DFT results

Q: What does DFT-r2SCAN give for trigonal Al₅ScN₅ [P3m1]?
A: The E_p,mid/E_p,max of the three principal plasma energies is 1, the solar absorptance α_s (flat surface) is 65 %, the daylight transmittance at a film thickness of 200 nm is 2 %, the −ε_1/ε_2 at 555 nm is 0.00, the power reflection coefficient at 555 nm is 24 % and the polarised reflectance contrast ΔR at 555 nm is 2 points.

Q: What does DFT-r2SCAN give for monoclinic MnGeO₄ [P2/c] (remark: without scattering by spins)?
A: The aa component of the lattice thermal conductivity tensor at 300 K (BTE with r2SCAN force constants) is 28.48 W/(m K), the component of the lattice thermal conductivity tensor along b at 300 K (DFT-r2SCAN, BTE) is 28.62 W/(m K), the lattice contribution to the c-axis thermal conductivity at 300 K from Boltzmann transport theory at the r2SCAN level is 31.90 W/(m K), the average LTC at 300 K excluding isotope scattering, from r2SCAN Boltzmann transport calculations is 30.37 W/(m K) and the maximum directional lattice thermal conductivity at 300 K from the Boltzmann transport equation with r2SCAN is 32.42 W/(m K).

Task: estimate the r2SCAN+rVV10 result for orthorhombic VCuAgCsTe₄ [Pna2₁].
Answer: volume per atom 32.2 Å^3/atom

Q: What does DFT-r2SCAN give for tetragonal ZrScP₂ [P4/mmm] (spin-orbit: if heavy)?
A: The r2SCAN logarithmically averaged phonon energy ħω_log, with the spin-orbit coupling correction if any is 21.7 meV, the defect-free London length λ_L calculated with r2SCAN, including the spin-orbit correction if any is 43 nm, the ξ_clean (r²SCAN, incl. spin-orbit coupling correction, if any) is 3240 nm, the relative spread of the superconducting gap over the Fermi surface (r2SCAN, with any SOC correction) is 403 % and the λ × mean-squared phonon energy from r2SCAN (SOC correction included, if any) is 256 meV².

Q: What does DFT-r2SCAN give for Pb3Sb4O9 [R3]?
A: The density ρ is 6.19 g/cm^3, the energy relative to competing phases is 95 meV atom⁻¹ and the cohesive energy E_c is 4.03 eV atom⁻¹.

Task: estimate the Boltzmann equation in the hybrid HSE06 result for Y3ScO6 [R-3] (temperature: 300).
Answer: mean phonon thermal conductivity at 300 K from Boltzmann transport with the HSE06 hybrid functional 12.22 W/(m K), HSE06 lattice thermal conductivity along the least conductive direction at 300 K 11.4 W/(m K), ratio of largest to smallest principal lattice thermal conductivity at 300 K from the phonon Boltzmann equation at the HSE06 level 1.11, mean frequency-normalised phonon linewidth at 300 K from HSE06 Boltzmann transport 1.50 % and wave-like tunneling fraction of κ_L at 300 K from the Boltzmann transport equation with HSE06 4.00 %

Q: What does DFT-HSE06 give for monoclinic Ga₄O₂F₁₀ [C2/m]?
A: The computed minimum vertical gap between the valence and conduction bands is 4.53 eV.

Q: What does DFT-r2SCAN give for a tetragonal AuTlS(1 0 1) slab [P4₂/nmc]?
A: The surface energy is 0.24 J/m^2.

Task: estimate the DFT-r2SCAN result for Li4B3C5 [P63/mmc].
Answer: shear modulus G 151 GPa and modulus of elasticity 351 GPa

Task: estimate the r2SCAN+rVV10 result for tetragonal gallium monofluoride [P4/nmm].
Answer: E_f -1.65 eV atom⁻¹

Q: What does r2SCAN+D4 give for rhombohedral Y₃N₂ [R3̄m]?
A: The density ρ is 5.33 g/cm^3, the energy relative to competing phases is 37 meV atom⁻¹ and the DOS(E_F) is 0.39 per eV per atom.

Q: What does r2SCAN's bands fitted to HSE06's (with spin-orbit coupling) give for Ga2Te5 [Cmc21] (temperature: 600, bands: hse06, carriers: holes, doping: 19)?
A: The HSE06 band gap of the underlying bands, including spin–orbit coupling is 1.12 eV.